Computed values

Calculations on Te on P's site next to a vacancy of P in zinc-blende GaP (F-43m) (charge +1, spin 1/2, about C1 symmetry, nucleus: Te with 4 Ga at 2.62 to 2.89 Å, part of the defect, 4.24 Å from the atom with the most spin) with DD-PBE0 on HSE06 geometries (remark: this charge is never the stable one; the isotropic part lacks core polarization) yield a ¹²⁵Te isotropic hyperfine coupling constant A_iso of -145 MHz and an anisotropic ¹²⁵Te hyperfine constant b (A∥ = a + 2b) of -14.9 MHz.
With harmonic transition-state theory on RPBE//rev-vdW-DF2, we obtain for the reaction Si2H6* → 2 SiH3* on Rh(111) precovered with 2.5 Me-amd per nm² (1.57 nm² cell, Me-amd: N,N'-dimethylacetamidinate) (remark: it may split as it lands; the path may rise further; only an estimate, as no saddle converged; further bonds break past the saddle; the reactant is unbound in this method, so this means little) a log10 kf(200 °C) in s⁻¹ of 8.6, a log10 kf(300 °C) in s⁻¹ of 9.1 and a log10 kf(400 °C) in s⁻¹ of 9.5.
With r2SCAN+rVV10, we obtain for a 5-layer MoSe2 with stacking sequence AbA-BcB-AbA-BcB-CaC (stacking listed bottom to top, anions in uppercase) (remark: not checked against measurements) a conduction band edge at a fraction 0.56 of the path from Γ to K with respect to the vacuum level above the slab of -4.197 eV, a fraction of the CBM state localized on layer 1 from the bottom of 10 %, a fraction of the CBM state localized on layer 2 from the bottom of 25 %, a fraction of the CBM state localized on layer 3 from the bottom of 40 %, a fraction of the CBM state localized on layer 4 from the bottom of 21 % and a fraction of the CBM state localized on layer 5 from the bottom of 5 %.
With r2SCAN on r2SCAN+rVV10 geometries, we obtain for an O atom (bonded to C, and to Ti of the surface; one of 2 alike) of intact adsorbed Mo(CO)6 on clean anatase-TiO2(101) slab (areal coverage of 0.86 per square nanometer) a ground-state partial charge on O from Bader analysis of -1.18 e, a Bader charge on O in the core-hole state, including the charge of the hole of -0.72 e and an extra electrons in the adsorbate's Bader volumes with the core hole relative to the ground state (overestimate of charge transfer) of 0.07.
Calculations on Si on Hf's site next to interstitial O in HfZrO4 (Pc) (polar orthorhombic phase, Hf and Zr in alternate (001) planes, charge -2, at a 3-fold site of O, C1 symmetry, local vibrational mode: the 2nd highest of 3 found about its light atoms, mainly a stretch of O-Si) with RPBE at r2SCAN's lattice (remark: its lab check passed, but had no case like this; may lie within the host's longitudinal optical band) yield an ω_harm of 805 1/cm.
Calculations on an O atom (of a hydroxyl; neighbours Zn at 2.02 Å (which has 4 O), Zn at 2.11 Å (5 O), Zn at 2.12 Å (4 O); H at 0.968 Å; 0.97 Å from the defect) at interstitial H (charge +1; as a hydroxyl; nearest metals Zn at 2.3 Å, Zn at 2.4 Å, Zn at 2.5 Å, Zn at 2.7 Å and Zn at 2.7 Å) in a-Ga-Zn-O (cation ratio Ga:Zn = 1:5) (convolved with a 1 eV broadening function, energies calibrated on the observed peak of ZnO) with r2SCAN with half a core hole (remark: such values missed their lab check; a learned potential made the glass; includes a lasting rearrangement of the glass) yield an oxygen K-edge photoabsorption onset (defined by σ reaching 0.25 Mb) of 533.73 eV, a centroid energy of the O K-edge absorption spectrum between 528 and 548 eV of 540.07 eV, an O K-edge XAS peak position (1st of 2 peaks) of 536.8 eV and an energy of the 2nd of 2 maxima in the oxygen K-edge X-ray absorption spectrum of 542.0 eV.
With r2SCAN+rVV10, we obtain for the etch step (*Si)2SiCl2 → the surface without it + SiCl2(g) (SiCl2 leaving; once the site has reacted with 1 HCl) on Si0.5Ge0.5(100)-(2×1), with one Cl on each dimer atom (at the Si that starts bonded to Cl at 2.06, Cl at 2.07, Si at 2.36 and Si at 2.38 Å, whose 2.36 Å bond breaks, whose 2.38 Å bond breaks, 1.22 nm² cell) (remark: includes the strain of a crowded layer; its k-points omit Γ, so the gap may be too wide; one random arrangement of the alloy) a computed initial thin-slab band gap including surface states of 1.53 eV.
Calculations on CH2 adsorbed on the MeCp-precovered Ir(111) surface (1.9 MeCp/nm²) (supercell area of 1.61 nm²) with r2SCAN+rVV10//rev-vdW-DF2 (remark: the same calculation in rev-vdW-DF2 missed its lab check on clean surfaces; an adsorbed state may be short-lived) yield a ΔE_form (ref. CH4(g) and H2(g)) of 0.76 eV.
With HSE06 + one-dimensional multiphonon theory, we obtain for Sn-site Rh (RhSn) in rutile SnO2 (N↑ − N↓ equivalent to 1 μB at q = 0 and 0 μB at q = -1) (remark: other routes probably dominate; such values missed their lab check badly, and real capture can be far faster) a direct NMP hole capture cross section, 150 K, charge state -1 of 1.3e-19 cm², a direct NMP hole capture cross section, 450 K, charge state -1 of 5.8e-19 cm², a hole capture coefficient Cp at 300 K by direct multiphonon capture, initial charge state -1 of 1.8e-12 cm³/s and a local Arrhenius activation energy of the cross-section for capturing a hole at charge -1, near 300 K of 0.05 eV.
With LAK on r2SCAN geometries, we obtain for a Zn atom (bonded to 5 O; to 4 O without the defect; 2.36 Å from the defect) at interstitial H (charge +1; as a hydroxyl; nearest metals Zn at 2.4 Å, Ga at 2.4 Å, Ga at 2.5 Å, Zn at 2.6 Å and Ga at 2.7 Å) in a-Ga-Zn-O (cation ratio Ga:Zn = 2:1) (remark: such values missed their lab check; a learned potential made the glass) a ⁶⁷Zn quadrupolar coupling constant C_Q of -14.7 MHz.
With ωB97M-V/SMD//B3LYP-D4, we obtain for the reaction of H2O2 with HfF3–OHf(OH)3 (model compound for HfO2) in water that cleaves the Hf–O linkage but not the reagent's O–O bond (explicit solvation by 3 further H2O, 1 mol dm⁻³ etchant, mechanism in which the metal first coordinates the new ligand) (remark: this method missed its lab check; the metal has fewer neighbors than in many solids, so may react far more easily than its film; the metal may hold too few waters; ωB97M-V's barriers on metals are below measured ones; forms with a further bridge, which can be much lower, were left out) a ΔG‡ component at 25 °C from the electronic energy in vacuum of 78.9 kJ mol⁻¹, a contribution of implicit solvation to the free energy of activation at 25 °C of -19.8 kJ mol⁻¹, a zero-point energy contribution to the Gibbs free energy of activation at 25 °C of 1.0 kJ mol⁻¹, a ΔH_therm contribution to ΔG‡(25 °C) of -4.8 kJ mol⁻¹ and a -TΔS term in the Gibbs free energy barrier at 25 °C of 10.1 kJ mol⁻¹.
With DFT (r2SCAN), we obtain for an O atom (bonded to 2 In and 1 Zn at 1.93 to 2.14 Å) in a-InGaZnO (In:Ga:Zn = 2:1:3) (defect-free, melt-quenched sample 3) (remark: such values missed their lab check; a learned potential made the glass) a C_Q(¹⁷O) of 4.57 MHz and an electric field gradient asymmetry parameter of 0.53.
Calculations on a complex of La-site Y and interstitial O (Y_La–O_i) in hexagonal La2O3 (P-3m1) (charge -1, spin 1/2, about Cs symmetry, nucleus: O with 1 O at 2.09 Å, 1 Y at 2.17 Å and 2 La at 2.39 Å, part of the defect and with the most spin) with r2SCAN on HSE06 geometries (remark: this charge is never the stable one) yield a ¹⁷O quadrupolar coupling constant CQ of -8.43 MHz and a N↑ − N↓ in the atom's Voronoi cell of 0.522 electrons.
Calculations on the gas-phase dissociative ionization e⁻ + Mo(C2Me2)(CO)5 → Mo(C2Me2)(CO)4⁺ + CO + 2 e⁻ (C2Me2: 2-butyne) with ωB97M-V//ωB97X-D3(BJ) (remark: not checked against measurements; far from the other functionals) yield a thermodynamic threshold energy at 0 K of 7.92 eV.
Calculations on a Zn atom (neighbours O at 1.91, 2.01, 2.07 and 2.08 Å; nearest metal Ga at 3.08 Å; 2.51 Å from the defect) at interstitial H (charge +1; as a hydroxyl; nearest metals Zn at 2.5 Å, Zn at 2.5 Å, In at 2.6 Å, In at 2.7 Å and In at 2.8 Å) in a-InGaZnO (In:Ga:Zn = 1:3:2) with LAK ΔSCF on r2SCAN geometries (remark: not checked against measurements; a learned potential made the glass; without the cell's charged background, about 0.2 eV higher per unit of positive charge) yield a core-electron binding energy shift ΔCEBE of Zn 2p from the Zn mean in the defect-free film of 0.51 eV.
Calculations on the gas-phase formation of SnH4 and AlH2(CH3) from SnH3(CH3) and AlH3 via ligand exchange with transition-state theory with Eckart tunneling on CCSD(T)//ωB97X-D3(BJ) (remark: not checked against measurements; its basis overbinds saddles with such heavy atoms, so the barrier is probably too low) yield a log10 of the bimolecular rate constant in cm³/(molecule·s) at 100 °C (high-pressure limit) of -19.9, a log10 of the bimolecular rate constant in cm³/(molecule·s) at 200 °C (high-pressure limit) of -18.4, a log10 of the bimolecular rate constant in cm³/(molecule·s) at 300 °C (high-pressure limit) of -17.5 and a log10 of the bimolecular rate constant in cm³/(molecule·s) at 400 °C (high-pressure limit) of -16.8.